Calculated properties

With r2SCAN molecular dynamics, we obtain for one impact of a neutral 15 eV Ar atom on Si0.5Ge0.5(100)-p(2×2) (clean, buckled dimers) (incident along the normal, aimed at a point 0.1 Å from the middle of the widest gap between the top atoms, on a line that passes 0.51 Å from Ge 2.9 Å below the top and 1.52 Å from Ge 4.3 Å below the top, slab at 0 K, depths below the host's highest atom, negative above it) (remark: one trajectory, not a mean) a kinetic energy of the projectile at t = 48.7 fs of 2.50 eV, a kinetic energy of the projectile at t = 63.6 fs of 3.74 eV, a kinetic energy of the projectile at t = 91.8 fs of 3.84 eV, a kinetic energy of the projectile at t = 121.5 fs of 4.51 eV, a kinetic energy of the projectile at t = 161 fs of 5.30 eV and a kinetic energy of the projectile at t = 186.6 fs of 5.36 eV.
With B3LYP-D4/C-PCM, we obtain for the intermediate in the aqueous oxidation of the Si-H bond of SiH(SiH3)2-H (a cluster model of silicon) by HO2⁻ (6 further explicit waters, etchant at 1 mol/L, multistep oxidation; at this point: adduct) a distance between the central Si and the leaving H of 1.500 Å, an internuclear separation R(Si–O) of the new bond of 1.964 Å and a bond angle between the newly attached and departing groups of 81 deg.